First-principles data

DFT (r2SCAN) run on Y4Zn2In5 (space group P2/m) finished: G-modulus = 28.2 GPa, elastic modulus = 73.4 GPa, Poisson's ratio σ = 0.30, ρ = 6.53 g/cc, bulk modulus (K) = 59.0 GPa, universal elastic anisotropy (A_U) = 3.8